Computed values

MnTcAs in P6̄2m / DFT-r2SCAN / spin polarisation of the current: 10 % / lowest plasma frequency of any direction: 1.68 eV / highest plasma frequency of any direction: 2.85 eV / resistivity times mean free path: 27.0 10⁻¹⁶ Ω m² / resistivity times mean free path, along the best axis: 16.0 10⁻¹⁶ Ω m² / resistivity times mean free path, along the worst axis: 41.0 10⁻¹⁶ Ω m²
MnNbGe in P6̄2m / DFT-r2SCAN / spin polarisation of the current: 0.0 % / lowest plasma frequency of any direction: 2.15 eV / highest plasma frequency of any direction: 2.37 eV / resistivity times mean free path: 24.1 10⁻¹⁶ Ω m² / resistivity times mean free path, along the best axis: 23.9 10⁻¹⁶ Ω m² / resistivity times mean free path, along the worst axis: 24.4 10⁻¹⁶ Ω m²
PdFeH₂ in P4̄m2 / DFT-r2SCAN / spin polarisation of the current: 0.0 % / lowest plasma frequency of any direction: 2.31 eV / highest plasma frequency of any direction: 3.05 eV / resistivity times mean free path: 23.5 10⁻¹⁶ Ω m² / resistivity times mean free path, along the best axis: 21.2 10⁻¹⁶ Ω m² / resistivity times mean free path, along the worst axis: 30.0 10⁻¹⁶ Ω m²
Mn₃V₂Si₂ in Immm / DFT-r2SCAN / spin polarisation of the current: 12 % / lowest plasma frequency of any direction: 2.55 eV / highest plasma frequency of any direction: 3.68 eV / resistivity times mean free path: 17.6 10⁻¹⁶ Ω m² / resistivity times mean free path, along the best axis: 12.3 10⁻¹⁶ Ω m² / resistivity times mean free path, along the worst axis: 23.8 10⁻¹⁶ Ω m²
GaMn₃B in Pm3̄m / DFT-r2SCAN / spin polarisation of the current: 52 % / lowest plasma frequency of any direction: 4.64 eV / highest plasma frequency of any direction: 4.64 eV / resistivity times mean free path: 12.7 10⁻¹⁶ Ω m² / resistivity times mean free path, along the best axis: 12.7 10⁻¹⁶ Ω m² / resistivity times mean free path, along the worst axis: 12.7 10⁻¹⁶ Ω m²
Pd₃FeH in Pm3̄m / DFT-r2SCAN / spin polarisation of the current: 0.0 % / lowest plasma frequency of any direction: 2.65 eV / highest plasma frequency of any direction: 2.65 eV / resistivity times mean free path: 27.8 10⁻¹⁶ Ω m² / resistivity times mean free path, along the best axis: 27.8 10⁻¹⁶ Ω m² / resistivity times mean free path, along the worst axis: 27.8 10⁻¹⁶ Ω m²
GaFe₃N in R3̄m / DFT-r2SCAN / spin polarisation of the current: 0.0 % / lowest plasma frequency of any direction: 0.75 eV / highest plasma frequency of any direction: 1.64 eV / resistivity times mean free path: 61.9 10⁻¹⁶ Ω m² / resistivity times mean free path, along the best axis: 46.8 10⁻¹⁶ Ω m² / resistivity times mean free path, along the worst axis: 173.5 10⁻¹⁶ Ω m²
Pd₂MnTe in Fm3̄m / DFT-r2SCAN / spin polarisation of the current: 0.0 % / lowest plasma frequency of any direction: 2.17 eV / highest plasma frequency of any direction: 2.17 eV / resistivity times mean free path: 48.2 10⁻¹⁶ Ω m² / resistivity times mean free path, along the best axis: 48.2 10⁻¹⁶ Ω m² / resistivity times mean free path, along the worst axis: 48.2 10⁻¹⁶ Ω m²
gamma′-PdFe₃N / DFT-r2SCAN / spin polarisation of the current: -31 % / lowest plasma frequency of any direction: 3.47 eV / highest plasma frequency of any direction: 3.47 eV / resistivity times mean free path: 12.5 10⁻¹⁶ Ω m² / resistivity times mean free path, along the best axis: 12.5 10⁻¹⁶ Ω m² / resistivity times mean free path, along the worst axis: 12.5 10⁻¹⁶ Ω m²
ZnFe₄Ti₃ in Im3̄m / DFT-r2SCAN / spin polarisation of the current: 72 % / lowest plasma frequency of any direction: 4.29 eV / highest plasma frequency of any direction: 4.29 eV / resistivity times mean free path: 12.6 10⁻¹⁶ Ω m² / resistivity times mean free path, along the best axis: 12.6 10⁻¹⁶ Ω m² / resistivity times mean free path, along the worst axis: 12.6 10⁻¹⁶ Ω m²
FeReW in P3m1 / DFT-r2SCAN / spin polarisation of the current: -14 % / lowest plasma frequency of any direction: 5.49 eV / highest plasma frequency of any direction: 5.53 eV / resistivity times mean free path: 11.3 10⁻¹⁶ Ω m² / resistivity times mean free path, along the best axis: 11.2 10⁻¹⁶ Ω m² / resistivity times mean free path, along the worst axis: 11.5 10⁻¹⁶ Ω m²
Rh₄Fe₃Mn in R3̄m / DFT-r2SCAN / spin polarisation of the current: 74 % / lowest plasma frequency of any direction: 4.29 eV / highest plasma frequency of any direction: 4.82 eV / resistivity times mean free path: 18.8 10⁻¹⁶ Ω m² / resistivity times mean free path, along the best axis: 17.3 10⁻¹⁶ Ω m² / resistivity times mean free path, along the worst axis: 19.5 10⁻¹⁶ Ω m²